In experiments on unstrained ZnS (wurtzite 2H, P63mc), the density is 4.09 g/cm³ (X-ray density). In experiments on unstrained ZnS (wurtzite, P63mc), a = 3.819, c = 6.246 Å. Calculations on wurtzite zinc monosulfide (P6<sub>3</sub>mc) (+1% uniaxial strain along [0001]) with DFT-PBE yield a cell length a of 3.838 angstrom, a lattice constant c of 6.370 angstrom, a ρ<sub>calc</sub> of 3.983 g/cc, a mean nearest-neighbour (NN) spacing of 2.360 angstrom, a shortest Zn–neighbor distance in the first coordination shell of 2.360 angstrom and a first-shell Zn bond distance (max.) of 2.373 angstrom.

Calculations on Pb<sub>3</sub>Zn<sub>2</sub>SeTe<sub>4</sub> (C2/m) (+0.8% uniaxial strain along [100]) with DFT (r2SCAN) yield a cell length a of 16.98 angstrom, a unit-cell parameter b of 4.438 angstrom, a lattice constant c of 11.18 angstrom, a ρ<sub>calc</sub> of 6.867 g/cc, a mean nearest-neighbour (NN) spacing of 2.732 angstrom and a shortest Zn–neighbor distance in the first coordination shell of 2.568 angstrom.

Calculations on GeSiO<sub>4</sub> (Imm2) with DFT (r2SCAN) yield a cell length a of 5.414 angstrom, a unit-cell parameter b of 8.881 angstrom, a lattice constant c of 9.362 angstrom, a ρ<sub>calc</sub> of 2.430 g/cc, a mean nearest-neighbour (NN) spacing of 1.634 angstrom and a shortest O–neighbor distance in the first coordination shell of 1.601 angstrom.

With DFT-PBEsol, we obtain for WMoGe<sub>2</sub>Si<sub>2</sub> (C2/m) (+1.5% biaxial strain in the (010) plane) a cell length a of 8.752 angstrom, a unit-cell parameter b of 3.229 angstrom, a lattice constant c of 6.608 angstrom, a ρ<sub>calc</sub> of 9.231 g/cc, a mean nearest-neighbour (NN) spacing of 2.651 angstrom and a shortest Mo–neighbor distance in the first coordination shell of 2.677 angstrom.

Calculations on Sn<sub>5</sub>Ge<sub>3</sub>Si<sub>2</sub> (Cm) with DFT-PBE yield a cell length a of 14.40 angstrom, a unit-cell parameter b of 4.335 angstrom, a lattice constant c of 10.64 angstrom, a ρ<sub>calc</sub> of 4.979 g/cc, a mean nearest-neighbour (NN) spacing of 2.573 angstrom and a β angle of the conventional unit cell of 119.4 deg.

With DFT (r2SCAN), we obtain for iron diboride (FeB<sub>2</sub>) (Pnma) (+2% biaxial strain in the (010) plane) a cell length a of 4.888 angstrom, a unit-cell parameter b of 4.744 angstrom, a lattice constant c of 3.790 angstrom, a ρ<sub>calc</sub> of 5.855 g/cc, a mean nearest-neighbour (NN) spacing of 1.828 angstrom and a shortest B–neighbor distance in the first coordination shell of 1.730 angstrom.

With DFT-PBE, we obtain for NiSnSe (P2<sub>1</sub>3) (-1% biaxial strain in the (111) plane) a cell length a of 6.088 angstrom, a ρ<sub>calc</sub> of 7.550 g/cc, a mean nearest-neighbour (NN) spacing of 2.483 angstrom, a shortest Ni–neighbor distance in the first coordination shell of 2.420 angstrom, a first-shell Ni bond distance (max.) of 2.613 angstrom and an out-of-plane strain ε<sub>⊥</sub> for the (111) orientation of 0.894 %.

With DFT-PBE, we obtain for IrCu<sub>2</sub> (P-3m1) a cell length a of 2.663 angstrom, a lattice constant c of 6.383 angstrom, a ρ<sub>calc</sub> of 13.52 g/cc, a mean nearest-neighbour (NN) spacing of 2.585 angstrom, a shortest Cu–neighbor distance in the first coordination shell of 2.546 angstrom and a first-shell Cu bond distance (max.) of 2.665 angstrom.

Calculations on GaAl2PAs2 (Cm) (-0.75% biaxial strain in the (001) plane) with DFT-PBEsol yield a cell length a of 13.04 angstrom, a unit-cell parameter b of 3.933 angstrom, a lattice constant c of 5.627 angstrom, a ρ<sub>calc</sub> of 3.871 g/cc, a mean nearest-neighbour (NN) spacing of 2.389 angstrom and a shortest P–neighbor distance in the first coordination shell of 2.360 angstrom.

Calculations on Sn<sub>3</sub>Ge<sub>4</sub>Si<sub>3</sub> (Cm) (-2% biaxial strain in the (001) plane) with DFT (r2SCAN) yield a cell length a of 13.48 angstrom, a unit-cell parameter b of 4.047 angstrom, a lattice constant c of 10.15 angstrom, a ρ<sub>calc</sub> of 4.975 g/cc, a mean nearest-neighbour (NN) spacing of 2.456 angstrom and a shortest Sn–neighbor distance in the first coordination shell of 2.543 angstrom.

In the lab, Mn3Ga (D0_3, Fm-3m) shows a = 5.91 Å (cubic, out-of-plane parameter, film on V (001)). In the lab, Mn3Ga (tetragonal, I4/mmm) shows a density of 7184 kg/m³, or 7.184 g/cm³ (300 K, from X-ray cell). Calculations on cubic Mn<sub>3</sub>Ga (Fm-3m) (spins ferromagnetic) with DFT-PBEsol yield a cell length a of 5.650 angstrom, a ρ<sub>calc</sub> of 8.639 g/cc and a mean nearest-neighbour (NN) spacing of 2.446 angstrom.

As measured, unstrained ZnGeP2 (chalcopyrite, I-42d) has a = 5.465, c = 10.708 Å (single crystal) and a density of 4.17 g/cm³. Calculations on chalcopyrite-type zinc germanium diphosphide (+1.5% uniaxial strain along [001]) with DFT-PBEsol yield a cell length a of 5.401 angstrom, a lattice constant c of 10.87 angstrom, a ρ<sub>calc</sub> of 4.189 g/cc, a mean nearest-neighbour (NN) spacing of 2.341 angstrom, a shortest Ge–neighbor distance in the first coordination shell of 2.338 angstrom and a first-shell Ge bond distance (max.) of 2.338 angstrom.